| Compound | Symmetry | Method | Result |
|---|---|---|---|
| Ta₂Mo₂AgCu₃ | P4mm, no. 99 | DFT-r2SCAN | crystal density 11.64 g cm⁻³; mean nearest-neighbour distance 2.648 Å; lattice constant a 3.267 Å; c 11.39 Å; Ta-site bond distance averaged over the first neighbor shell 2.855 Å |
| CaLaLiSSe₂ | Cmcm, no. 63 | DFT-PBEsol | crystal density 4.376 g cm⁻³; mean nearest-neighbour distance 2.612 Å; lattice constant a 4.108 Å; unit-cell edge length b 12.80 Å; c 10.85 Å; average Li-site bond length (4 nearest neighbors) 2.461 Å |